Simulation summary

At the DFT-r2SCAN level, Au3Cu3Pt2 (Pm, No. 6) (Pm ordering, 43% unlike pairs) shows a ρ of 16.34 g/cm³, a mean nearest-neighbor separation of 2.637 Å, a length of lattice vector a of 4.801 Å, a b of 2.789 Å, a cell length c of 9.043 Å and a conventional-cell β of 100.5 degrees.
According to DFT-r2SCAN, Mn6HgTe7 (I-4m2, No. 119) has a ρ of 5.144 g/cm³, a mean nearest-neighbor separation of 2.764 Å, a length of lattice vector a of 4.535 Å, a cell length c of 44.69 Å and a mean Mn-site bond distance (CN = 4) of 2.762 Å.